DFT results

| Crystal | Symmetry | Functional | Result |
|---|---|---|---|
| HfCo₂B₂ | #139 | r²SCAN | zz component of the Hf electric-field-gradient tensor in its principal axis system -18.8 ×10²¹ V/m²; EFG asymmetry parameter η at the Hf site 0.00; abs(C_Q) for Hf 1529 MHz; highest Hf NQR frequency 328 MHz; zz component of the Co electric-field-gradient tensor in its principal axis system 1.06 ×10²¹ V/m²; EFG asymmetry parameter η at the Co site 0.00 |
| W2NiIr | Pmm2 | r²SCAN | reflectance at 450 nm 53 %; reflectance at 550 nm 54 %; reflectance at 633 nm 54 %; reflectance at 650 nm 55 % |
| Cu3Te2 | P21/m | r²SCAN | calculated electronic band gap 0.00 eV |
| Tl₃AuO₆ | #2 | r²SCAN | PDOS(E_F) of thallium 6s orbitals per eV per atom of Tl 0.001; PDOS(E_F) of thallium 6p orbitals per eV per atom of Tl 0.001; PDOS(E_F) of gold 5d orbitals per eV per atom of Au 0.028; PDOS(E_F) of oxygen 2p orbitals per eV per atom of O 0.025 |
| Cs₃Hg₂Br₅Cl₂ | #139 | r²SCAN+rVV10 | E(VB) − E(VB−1) 0.00 eV |
| SrMg5Ni2 | Immm | r²SCAN | lightness in the CIE L*a*b* color space 85; color coordinate a* -1; CIELAB yellow-blue coordinate b* -4; chroma C* 4 |
| Sr₃GaN₃ | #160 | r²SCAN | n-type DOS effective mass 0.28 m₀; N_c at 300 K 3.7e+18 cm^-3; energy separation between the two lowest conduction bands 2.41 eV; hole effective mass m_h* 5.5 m₀; density of states effective mass of holes 11 m₀; effective density of states for holes at T = 300 K 9.1e+20 cm^-3 |
| CsTlGeOSe₂ | #12 | r²SCAN+rVV10 | volume 29.5 Å3/atom |